DFT results

[r²SCAN+rVV10 with the gap of HSE06, with independent particles] InSbSe (Pm): thin-film extinction coefficient (k) at λ = 193 nm = 2.21, film n at 193 nm = 1.55
[r²SCAN+U] LuCuO2 (R-3m), temperature: 300: largest principal value of the r2SCAN+U BTE lattice thermal conductivity tensor at room temperature = 24.94 W/m-K, average κ_L at room temperature without isotope scattering (r2SCAN+U, phonon BTE) = 22.35 W/m-K, Γ_4ph/Γ_total of heat-carrying phonons at room temperature (r2SCAN+U, BTE) = 13.0 %, MFP above which phonons contribute half of κ_L at room temperature from the Boltzmann transport equation with r²SCAN+U = 183.0 nm, r2SCAN+U phonon thermal conductivity in the a direction at room temperature from Boltzmann transport theory = 20.71 W/m-K, κ_lat,b (300 K, BTE, r²SCAN+U) = 20.71 W/m-K
[r²SCAN] Fe2Zn (P-3m1): average volume per atom = 12 Å^3/atom
[r²SCAN] Zr4SiC3 (P63/mmc): ΔE_f = -0.9 eV/atom